DFT results

Nb₆Bi₂O (P4̄m2) | r2SCAN+rVV10 | volume per atom 18 Å³/atom
Mg2SeS (P-4m2), temperature: 300 | HSE06 | c-axis κ_l at room temperature obtained by solving the BTE at the HSE06 level 16.54 W/mK
Sr₂Cu₃Zn₈Al₆ (R3̄m), (101̄1) surface, alternative slab cut | PBEsol | specific surface energy 1.1 J/m²
Tm₂SnS₅ (Imm2), temperature: 300 | Boltzmann equation in r2SCAN | isotropic average of the lattice thermal conductivity tensor at room temperature (Boltzmann transport, r2SCAN meta-GGA) 4.60 W/mK | smallest principal value of the lattice thermal conductivity tensor at room temperature calculated with the r²SCAN functional 2.20 W/mK | r2SCAN anisotropy ratio (max/min) of the lattice thermal conductivity κ_L at room temperature 3.5 | average frequency-normalised phonon broadening at room temperature at the r2SCAN level 1.7 % | coherence fraction κ_C/(κ_P + κ_C) at room temperature from r2SCAN BTE calculations 2.12 %
NiSc₄N₃ (P4mm), spin-orbit: if heavy | r2SCAN | electrical resistivity of a square nanowire 8 nm wide at room temperature (r2SCAN, with any SOC correction) 21.9 μΩ cm
Tl2Sb2O(AsO4)2 (P21/c), (011) surface | r2SCAN (remark: perhaps lowered by a distortion) | specific surface energy 0.2 J/m²
Rh4NbV3O16 (P1) | r2SCAN+U | volume per atom 11 Å³/atom
TlTaW2Se6 (P-62m) | HSE06 | calculated E_g^dir 1.53 eV
TaNb2N4 (P4/mmm) | PBEsol | shear modulus 197 GPa | Young's modulus 492 GPa
TiMnCo₄Zn₂ (P4/mmm), (210) surface | PBEsol | specific surface energy 2.6 J/m²
NaTlO₂ (R3̄m) | r2SCAN | shear modulus 44 GPa | Young's modulus 113 GPa
MgInGaTe₂Se₂ (C2) | r2SCAN | calculated bandgap 1.6 eV